Simulation summary

## MnCo3Al2 (space group P-3m1, No. 164)
r²SCAN results
d(log moment)/d(log volume): 0.89
bulk modulus B: 189 GPa

## CuMn4AlSe8 (space group F-43m, No. 216)
r²SCAN results
copper 3d density of states at the Fermi energy per eV per copper atom: 0.29
manganese 3d density of states at the Fermi energy per eV per manganese atom: 0.31
aluminum 3p density of states at the Fermi energy per eV per aluminum atom: 0.042
selenium 4p density of states at the Fermi energy per eV per selenium atom: 0.46

## CaEuAu2Bi2 (space group P3m1, No. 156)
r²SCAN+rVV10 results
local magnetic moment on Eu: 6.86 μ_B

## Sc2MgInC (space group P4/mmm, No. 123)
r²SCAN results
shear modulus: 67.1 GPa
E: 162 GPa
Poisson's ratio ν: 0.21
theoretical density: 4.37 g/cm^3
bulk modulus B: 90.8 GPa
A^U: 0.10